r²SCAN + T-matrix predicts that potassium at the silicon position in 4H-SiC (4H, Si(k) site, charge state +1, 2 unpaired electrons) (remark: not checked against measurements; the defect's scattering is probably a little low; a charged defect's resonance can depend on the cell's size; leaves out scattering by the defect's spin or reorientation) has a lowest-lying phonon scattering resonance frequency, phase-shift derived, sharp or broad of 4.5 THz.

HSE06 (partly with r²SCAN force constants) + T-matrix gives interstitial cobalt in 2H-AlN (q = +1, 2 unpaired spins) (remark: not checked against measurements; the defect's scattering is probably a little low; a charged defect's resonance can depend on the cell's size; leaves out scattering by the defect's spin or reorientation) a lowest-lying phonon scattering resonance frequency, phase-shift derived, sharp or broad of 4.7 THz.

PBEsol (partly with r²SCAN force constants) + T-matrix gives interstitial Si in diamond-cubic Ge (Fd-3m) (charge +2) (remark: not checked against measurements; from a small supercell, whose images affect the defect strongly; the host's gap nearly or wholly closes in this functional) a lowest-lying phonon scattering resonance frequency, phase-shift derived, sharp or broad of 3.6 THz.

r²SCAN + T-matrix gives antimony at the zinc position in ZnInGaO4 (R3m, No. 160) (ordered host, defect in charge state +1) (remark: not checked against measurements; the defect's scattering is probably a little low; a charged defect's resonance can depend on the cell's size; the real, disordered material conducts heat much less well) a lowest-lying phonon scattering resonance frequency, phase-shift derived, sharp or broad of 1.3 THz.